Simulation summary

Task: estimate the DFT (r2SCAN) result for AgHgBiS3 (#9).
Answer: Bi-site bond length averaged over the 3 nearest neighbours 2.659 Å